{"formula": "InGaS2", "sg": "I4/mcm", "xc": "r²SCAN", "V/N [Å³ per atom]": 23.0}
{"formula": "BeGeN2", "sg": "P-4m2", "xc": "r²SCAN", "modulus of rigidity [GPa]": 159, "E-modulus [GPa]": 382}
{"formula": "holmium tin germanide HoSnGe", "sg": "Cmcm", "xc": "r²SCAN", "modulus of rigidity [GPa]": 46, "E-modulus [GPa]": 115}
{"formula": "intermetallic Ta10Ni2Rh3", "sg": "Pnnm", "case": "(021) surface, non-spin-polarized", "xc": "r²SCAN", "surface formation energy [J/m^2]": 2.86}
{"formula": "AgVO3", "sg": "Pnma", "lab value": "AgVO3 (orthorhombic): density 5200 kg/m³", "xc": "r²SCAN", "calculated density [g/cm³]": 4.76, "E_coh [eV/atom]": 5.02}
{"formula": "intermetallic Ca3Ni2", "sg": "R-3", "xc": "r²SCAN", "formation energy per atom [eV/atom]": -0.02}
{"formula": "indium selenide InSe3", "sg": "P1", "xc": "r2SCAN+rVV10", "formation energy per atom [eV/atom]": -0.36}
{"formula": "calcium indium gallium oxide CaInGaO4", "sg": "Pnma", "xc": "r²SCAN", "calculated E_gap [eV]": 2.86}
{"formula": "strontium lanthanum copper oxide SrLa2Cu2O7", "sg": "I4/mmm", "case": "Va_{O}⁰", "xc": "r²SCAN", "change in net spin moment caused by a single vacancy [μB]": 0.00}
{"formula": "Ac2MgTiS6", "sg": "P21/c", "case": "(010) surface, slab: large", "xc": "the study of adsorption in HSE06 (starting from r2SCAN+rVV10's structures)", "adsorption energy E_ads of CO calculated with the HSE06 hybrid functional [eV]": -0.37}
{"formula": "SnVO4", "sg": "Cmmm", "xc": "r2SCAN+rVV10", "bulk elastic modulus [GPa]": 239}
{"formula": "NaBa2Sm3Ag2O10", "sg": "Amm2", "xc": "r²SCAN", "remark": "4f moments left out", "magnetic moment per atom [Bohr magnetons per atom]": 0.00}
{"formula": "potassium bismuth niobium oxide K2BiNbO6", "sg": "R-3", "xc": "HSE", "calculated E_gap [eV]": 3.25}
{"formula": "sodium aluminum oxide Na3AlO3", "sg": "C2/m", "case": "(20-1) surface", "xc": "r²SCAN", "surface formation energy [J/m^2]": 0.73}
{"formula": "V2CN", "sg": "P63/mmc", "xc": "r²SCAN", "V/N [Å³ per atom]": 8.7}
{"formula": "nickel osmium telluride Ni2OsTe6", "sg": "P-31m", "xc": "DFT-LDA", "calculated E_gap [eV]": 0.00}
{"formula": "copper nickel selenide CuNi2Se6", "sg": "P21/c", "xc": "r²SCAN", "V/N [Å³ per atom]": 18.5}
{"formula": "potassium mercury molybdenum oxide K4HgMo3O12", "sg": "C2/c", "xc": "r²SCAN", "magnetic moment per atom [Bohr magnetons per atom]": 0.00}
{"formula": "beryllium iodide BeI2", "sg": "Ibam", "case": "Li_{Be}", "xc": "the study of a defect (r2SCAN+rVV10, against HSE06's band edges, with one trapped carrier's self-interaction removed)", "energy of formation of the defect with the Fermi energy at the gap centre, in the growth limit that favours it [eV]": 0.45}
{"formula": "GaZrTe3", "sg": "R-3", "xc": "r2SCAN+rVV10", "calculated E_gap [eV]": 0.39}
{"formula": "intermetallic VNi2Be", "sg": "P4/mmm", "case": "(101) surface, non-spin-polarized", "xc": "r²SCAN", "WF [eV]": 4.67}
{"formula": "ordered Na0.5Li0.5CaMnV2P3O12", "sg": "P1", "xc": "r2SCAN+U", "maximum local moment m_max [μB]": 4.27, "saturation magnetic polarisation J_s [T]": 0.00, "energy change from FM to the most stable non-FM ordering [meV per magnetic atom]": -42}
{"formula": "BaLaHOF2", "sg": "P4mm", "xc": "r2SCAN+rVV10", "calculated density [g/cm³]": 5.20, "E_coh [eV/atom]": 5.53}
{"formula": "ordered In0.25Al0.75P", "sg": "Pmn21", "case": "Si_{P}", "xc": "r2SCAN, against HSE06's band edges", "dopant acceptor level above the VBM [eV]": 0.58, "deepest defect energy level (above the VBM or below the CBM, whichever is closer) [eV]": 0.58}
{"formula": "rhombohedral perovskite HgTiO3", "sg": "R3c", "xc": "r2SCAN+rVV10", "magnetic moment per atom [Bohr magnetons per atom]": 0.00}
{"formula": "ScTiRu4AlSi", "sg": "P4/mmm", "case": "(210) surface", "xc": "r²SCAN", "surface formation energy [J/m^2]": 2.39}
{"formula": "TlCrO4Cl", "sg": "P4/n", "xc": "r2SCAN+U", "formation energy per atom [eV/atom]": -1.25}
{"formula": "gallium titanium vanadium nitride GaTiV2N2", "sg": "P63/mmc", "xc": "r²SCAN", "bulk elastic modulus [GPa]": 190}
{"formula": "intermetallic LiY5Al3", "sg": "P63/mcm", "case": "N_{i}", "xc": "r²SCAN", "remark": "in a cell of 18 atoms", "single-atom nitrogen binding energy in the host [eV]": 3.20, "ΔV on adding one N atom [Å³]": 2.3}
{"formula": "chalcopyrite CuGaS2", "xc": "r2SCAN+rVV10", "magnetic moment per atom [Bohr magnetons per atom]": 0.00}
{"formula": "Sc8SbO4(AsO4)7", "sg": "I-42m", "xc": "r²SCAN", "magnetic moment per atom [Bohr magnetons per atom]": 0.00}
{"formula": "cesium bismuth oxide Cs3BiO3", "sg": "P213", "xc": "r²SCAN", "average surface energy of the equilibrium crystal shape [J/m^2]": 0.23, "flatness of the Wulff polyhedron": 1, "equilibrium crystal shape (ECS) elongation": 1, "formation energy of a 5 nm nanoparticle [eV/atom]": -1.429}